{"formula": "rhombohedral Zr2VAl3(21-31) surface", "sg": "R-3m, #166", "xc": "DFT (r2SCAN)", "E_surf [J m⁻²]": 2.03}
{"formula": "CdGeN2", "sg": "Pna21", "xc": "the study of doping limits (r²SCAN, against HSE06's band edges)", "upper limit of the Fermi level under n-type doping, measured down from the CBM [eV]": -1.15, "E_pin(p-type) − E_VBM [eV]": 1.43, "larger of the n-type and p-type doping limits [eV]": 1.43}
{"formula": "orthorhombic YFe2B6", "sg": "Immm, #71", "case": "no spin", "xc": "DFT (r2SCAN)", "enthalpy of formation [eV atom⁻¹]": -0.44}
{"formula": "rhombohedral ordered Cd0.5Zn0.5Se0.5S0.5", "sg": "R3m, #160", "xc": "HSE06+D3", "V/N [A^3/atom]": 23.2}
{"formula": "Mn5Ge", "sg": "P21/m", "case": "(100) surface, slab: large", "xc": "RPBE", "remark": "relaxed again to a volume 11% smaller than its try's", "RPBE adsorption energy of H [eV]": -0.47, "RPBE adsorption energy of Cl [eV]": -1.76, "DFT-RPBE ΔΔE_ads(H − Cl) [eV]": 1.30}
{"formula": "orthorhombic Li2Mg6Al(011) surface", "sg": "Fmmm, #69", "xc": "DFT (r2SCAN)", "work function Φ [eV]": 3.35}
{"formula": "rhombohedral Sc3Zr5N8", "sg": "R-3m, #166", "case": "interstitial B atom", "xc": "DFT (r2SCAN)", "change in total magnetic moment of the cell on adding one B atom [Bohr magnetons]": 0.00}
{"formula": "hexagonal Pr2Zn2I", "sg": "P-6m2, #187", "xc": "r²SCAN+rVV10", "V/N [A^3/atom]": 27.2}
{"formula": "orthorhombic Pt15VSe16", "sg": "Fmm2, #42", "xc": "DFT (r2SCAN)", "enthalpy of formation [eV atom⁻¹]": -0.39}
{"formula": "monoclinic ZnIn2GeN4(230) surface", "sg": "Pc, #7", "xc": "DFT (r2SCAN)", "remark": "may be polar", "E_surf [J m⁻²]": 1.57}
{"formula": "Ag2HgGeSe4", "sg": "Pmn21", "xc": "r²SCAN+rVV10", "enthalpy of formation [eV atom⁻¹]": -0.23}
{"formula": "monoclinic HoICl2", "sg": "C2/m, #12", "xc": "r²SCAN+D4", "mass per unit volume [g/cc]": 4.34, "energy above the convex hull of competing phases [meV/atom]": 1}
{"formula": "Cd2In2S5", "sg": "R3m", "xc": "r²SCAN+rVV10", "total magnetic moment per atom [Bohr magnetons per atom]": 0.00}
{"formula": "Pr15BiI16O80", "sg": "C2", "xc": "DFT (r2SCAN)", "remark": "4f levels left out", "calculated electronic band gap [eV]": 1.97}
{"formula": "orthorhombic SrCa2Ti2O7(110) surface", "sg": "Cmc21, #36", "xc": "DFT (r2SCAN)", "E_surf [J m⁻²]": 1.21}
{"formula": "MgSn2O5", "sg": "Cmcm", "xc": "derived from a search for surface states (r²SCAN)", "fraction of the bulk semilocal band gap retained at the surface [%]": 97}
{"formula": "monoclinic CsAsSe3", "sg": "P21, #4", "xc": "hybrid DFT (HSE06)", "calculated minimum direct band gap [eV]": 2.15, "calculated energy gap including spin-orbit interaction [eV]": 2.06}
{"formula": "rhombohedral Pt2CuSn4", "sg": "R-3m, #166", "xc": "r²SCAN+rVV10", "mass per unit volume [g/cc]": 10.69, "energy above the convex hull of competing phases [meV/atom]": 9, "cohesive energy of the solid [eV atom⁻¹]": 4.70, "Fermi-level density of states [per eV per atom]": 0.33}
{"formula": "Zr16B", "sg": "P-3m1", "case": "no spin", "xc": "DFT (r2SCAN)", "V/N [A^3/atom]": 22.8}
{"formula": "Ga2SiTe", "sg": "I-42d", "case": "(110) surface", "xc": "the study of adsorption in HSE06 (starting from r²SCAN's structures)", "hydrogen adsorption energy calculated with the HSE06 hybrid functional [eV]": -0.27}
{"formula": "monoclinic GeIrSe", "sg": "P21/c, #14", "case": "elements: metals", "xc": "r²SCAN+rVV10", "lowest formation energy of an A_B + B_A antisite defect pair [eV]": 4.45}
{"formula": "Ta7Mo5", "sg": "P4/mmm", "case": "(112) surface", "xc": "DFT (r2SCAN)", "E_surf [J m⁻²]": 2.99}
{"formula": "orthorhombic MgAl2GeN4", "sg": "Pmn21, #31", "case": "neutral N vacancy", "xc": "r²SCAN with the RPA's correction", "RPA-corrected nitrogen vacancy formation energy [eV]": 4.88}
{"formula": "tetragonal Mg2Ag5Ga3", "sg": "P4/mmm, #123", "xc": "DFT (r2SCAN)", "enthalpy of formation [eV atom⁻¹]": -0.05}